| formula | space group | case | method | remark | result |
|---|---|---|---|---|---|
| ScPt7P2 | I4/mmm | - | r2SCAN | metallic, and in good metals electrons carry most of the heat | bulk over shear modulus 3.43; longitudinal sound speed 4.41 km/s; transverse sound speed 2.02 km/s; mean sound speed 2.28 km/s; Debye temperature 272 K; minimum lattice thermal conductivity 0.76 W/(m K) |
| TcInBa2O6 | Fm-3m, cubic | - | r2SCAN | - | nearest neighbours (Tc–O) 1.97 Å; nearest neighbours (In–O) 2.15 Å; nearest neighbours (Ba–O) 2.91 Å |
| Na3UPu2S6 | C2/m | - | r2SCAN | - | hole mass (along b) 2.3 m_e; hole mass (along a) 2.5 m_e; hole mass (normal to the ab plane) 34 m_e |
| Na2HoWO8P | Ibca, orthorhombic | - | r2SCAN | - | electrons per atom (filled shells, O 2p) 4.9; band centre from the valence band top (filled shells, O 2p) -1.88 eV |
| Sn6Ir7Ti4 | Im-3m, cubic | 193Ir Mössbauer spectrum | r2SCAN | - | mean isomer shift against Ir metal -0.68 mm/s |
| osmium heptafluoride | P-1, triclinic | - | r2SCAN+rVV10 | - | energy above hull 0.0 meV/atom; cohesive energy 3.59 eV/atom; density 5.25 g/cm³; formation energy with spin-orbit coupling -1.739 eV/atom |
| Fe4Sr2CP3 | Amm2, orthorhombic | - | r2SCAN | - | electrons per atom (filled shells, Fe 3d) 6.8; band centre from the Fermi level (filled shells, Fe 3d) -2.84 eV; electrons per atom (filled shells, C 2p) 3.6; band centre from the Fermi level (filled shells, C 2p) -4.02 eV; electrons per atom (filled shells, P 3p) 4.2; band centre from the Fermi level (filled shells, P 3p) -4.15 eV |
| Zn3Au2Rh | P4/mmm, tetragonal | - | r2SCAN | metallic, and in good metals electrons carry most of the heat | electronic thermal conductivity by Wiedemann Franz at 300 K 82 W/(m K); bulk over shear modulus 3.69; longitudinal sound speed 3.96 km/s; transverse sound speed 1.77 km/s; mean sound speed 2.00 km/s; Debye temperature 242 K; minimum lattice thermal conductivity 0.69 W/(m K) |
| IrCu3La6Sr2O16 | C2/m, monoclinic | - | HSE06 | - | calculated band gap 1.61 eV |
| weberite-type cadmium pyroantimonate | - | - | r2SCAN shifted to the HSE06 gap | - | refractive index at long wavelengths 1.97; electronic permittivity 3.88; refractive index at 589 nm 2.02; birefringence at long wavelengths 0.021; birefringence at 589 nm 0.025; onset of direct absorption at 1 per μm 3.63 eV |
| Al4Ag3MgCa2 | P-4m2, tetragonal | - | r2SCAN | - | reflectance (450 nm) 51 %; reflectance (550 nm) 59 %; reflectance (633 nm) 71 %; reflectance (650 nm) 72 % |
| Pb2Rb2Si2O7 | P-3m1, trigonal | - | r2SCAN shifted to the HSE06 gap | - | refractive index at long wavelengths 1.85; electronic permittivity 3.41; refractive index at 589 nm 1.89; birefringence at long wavelengths 0.057; birefringence at 589 nm 0.073; Abbe number 25 |
| Ba4SrB3N6 | Im-3m | - | r2SCAN | - | interband ε2 (0.5 eV) 13; interband ε2 (0.75 eV) 9.2; interband ε2 (1 eV) 1.3; interband ε2 (1.25 eV) 0.41; interband ε2 (1.5 eV) 0.29; interband ε2 (2 eV) 1.3 |
| HgLiKS2 | I-4m2, tetragonal | - | r2SCAN | - | hole mass (in the ab plane) 2.4 m_e; hole mass (along c) 0.32 m_e |
| Ga2HgI2 | R-3m, rhombohedral | - | r2SCAN+rVV10 | - | electron density of states mass 1.4 m_e; effective density of conduction states at 300 K 4e+19 per cm³; distance to the next conduction band 0.16 eV; hole mass 0.69 m_e; hole density of states mass 0.76 m_e; effective density of valence states at 300 K 1.7e+19 per cm³ |
| Ir2Y6O | P21/c, monoclinic | - | r2SCAN | - | mean Bader basin volume (Y) 19.5 Å³; mean Bader basin volume (Ir) 40.7 Å³; mean Bader basin volume (O) 14.1 Å³ |